First-principles data

Task: estimate the DFT-r2SCAN result for interstitial H near the interface of orthorhombic Hf0.5Zr0.5O2(100) on amorphous SiO2 (2.7 Å into the amorphous SiO2 from interface 2, bonded to 1 O at charge +1, bonded to 1 Si + 1 Zr at charge -1) (remark: one site in one model; its depth differs with its charge; the same calculation in HSE06 missed its lab check).
Answer: E_t − E_V (+1/-1, o-Hf0.5Zr0.5O2) 3.70 eV